First-principles data

Compound & Space group & System & Method & Remark & Result & measured \\
\hline
Y₄AuZn & P4/mmm & (001) in-plane biaxial strain of +1.2% & DFT (r2SCAN) & - & strain normal to the (001) plane -1.185 % & - \\
cobalt carbodiimide & P6₃/mmc & - & DFT (PBEsol) & - & density of states within about 0.2 eV of the Fermi level 0.359 states/eV per atom; shear modulus (Hill average) 72.15 GPa; Young's modulus (Hill average) 192.2 GPa; elastic constant C11 230.4 GPa; elastic constant C12 99.64 GPa; elastic constant C13 172.4 GPa & - \\
ZnN₆ & P2₁/c & - & OFR2 & doubtful: it includes the strain energy of another functional's geometry & formation energy 0.32 eV per atom & ZnN6 (phase not stated): formation enthalpy = 52 kcal/mol (298.15 K) \\
HfAu₂ & I4/mmm & - & PET-OMAD-S (machine-learned potential) & - & volume 17.9 Å³ per atom & - \\